## Zr4AlSnN2 (P-6m2)
DFT (r2SCAN) results
NN Zr–N separation: 2.27 Å
NN Zr–Al separation: 2.99 Å
NN Zr–Sn separation: 3.06 Å